Within GGA-PBEsol, the (11-20) surface of YZrHCl (space group R3m) (3.5 Å film) is found to have a vacuum work function of 3.02 eV.
Within HSE12, the (10-11) IrPd2Sn4 surface (space group R-3m) (10.8 Å thick) is found to have a vacuum work function of 4.31 eV.
the (110) zircon-type EuCrO4 surface (10.3 Å thick) was studied in GGA-PBEsol, where its vacuum work function equals 4.72 eV.
An isolated sheet of TiSbSe4 (space group C2/m) (2L) was studied in rVV10, where its vacuum work function equals 5.80 eV.
Within HISS, a (001)-oriented film of BaNiGe (around 8 Å in thickness, indices relative to the ordered structure's axes) is found to have a vacuum work function of 4.10 eV.
the (110) ordered CoGa0.75Al0.25 surface (space group P4/mmm) (10.0 Å thick) was studied in GGA-PBEsol, where its vacuum work function equals 4.95 eV.
Within GGA-PBEsol, the (0001) MnFe4 surface (space group R-3m) (8.0 Å thick) is found to have a vacuum work function of 4.21 eV.
Within r²SCAN, the (11-20) Mg4IrPtAl2 surface (space group P-6m2) (10.8 Å thick) is found to have a vacuum work function of 4.19 eV.
Within r²SCAN, the (10-10) In3Se surface (space group R-3m) (6.8 Å thick) is found to have a vacuum work function of 4.00 eV.
Within WC, the (001) surface of SrLaAu3 (space group Cmcm) (4.6 Å film) is found to have a vacuum work function of 3.11 eV.
A (010) film of MgCoGa2 (about 7 Å thick (on the ordered crystal's own axes), with Al for the outermost Ga) was studied in LDA, where its vacuum work function equals 4.32 eV.
the (010) ordered AlAs0.5Sb0.5 surface (space group R-3m) (5.7 Å thick) was studied in GGA-PBEsol, where its vacuum work function equals 4.05 eV.